Calculated properties

- [Pt(NH3)3(H2O)]²⁺ dissolved in water, square-planar geometry, singlet state: ωB97M-V/SMD//B3LYP-D4 with no outer waters lowest Wiberg bond order from Pt to ammonia 0.43, highest Wiberg bond order from Pt to ammonia 0.51, Wiberg bond index for Pt–O(aqua) 0.30